Ta<sub>3</sub>B<sub>2</sub> (P4/mbm) by DFT-LDA -> density of states N(E) averaged over approximately E<sub>F</sub> ± 0.4 eV 0.291 states/eV per atom
ZnTi<sub>2</sub>N MAX phase, Si<sub>Zn</sub>, 25% Si doping by TM -> density of states N(E) averaged over approximately E<sub>F</sub> ± 0.4 eV 0.513 states/eV per atom
AlGd<sub>3</sub>O (C222), Co<sub>Al</sub>, substitution level 1/6 by GGA-PBEsol -> density of states N(E) averaged over approximately E<sub>F</sub> ± 0.4 eV 0.956 states/eV per atom, spin polarization near the Fermi level -1.79 %, total magnetic moment per cell 0.940 Bohr magnetons, largest on-site spin moment 6.926 Bohr magnetons
1T-NbS<sub>2</sub>, Sb<sub>Nb</sub>, substitution level 1/9 by mBEEF -> density of states N(E) averaged over approximately E<sub>F</sub> ± 0.4 eV 0.436 states/eV per atom
Ni<sub>35</sub>Nb (P-6m2) by DFT-LDA -> density of states N(E) averaged over approximately E<sub>F</sub> ± 0.4 eV 1.661 states/eV per atom, spin polarization near the Fermi level -52.38 %, largest on-site spin moment 0.625 Bohr magnetons
V<sub>2</sub>TiSe<sub>6</sub>, Ti<sub>V</sub><sup>0</sup> in a sheet, 27-atom simulation cell by r²SCAN -> density of states N(E) averaged over approximately E<sub>F</sub> ± 0.4 eV 0.337 states/eV per atom, spin polarization near the Fermi level 62.97 %, largest on-site spin moment 1.474 Bohr magnetons
Sn<sub>2</sub>PtTi<sub>6</sub> (P-62m), V<sub>Sn</sub><sup>0</sup>, 27-atom simulation cell by rev-vdW-DF2 -> density of states N(E) averaged over approximately E<sub>F</sub> ± 0.4 eV 1.265 states/eV per atom
Pd<sub>4</sub>Sc<sub>5</sub>Si<sub>6</sub> (C2/m), W<sub>Sc</sub> (12-fold site), substitution level 1/10 by GGA-PBEsol -> density of states N(E) averaged over approximately E<sub>F</sub> ± 0.4 eV 0.405 states/eV per atom